First-principles data

## clean h-La2O3(0001) surface, surface O atom (bonded to 4 La; 0.8 Å below the adsorbate-free surface's top heavy atom) beside reacted XeF2 (split into Xe (on La) and 2 × F (on La)), coverage 0.83 × 10¹⁴ cm⁻²
r²SCAN+rVV10 results
remark: other products may be lower
shortest O–La bond length: 2.27 Å
maximum bond distance r_max(O–La): 2.65 Å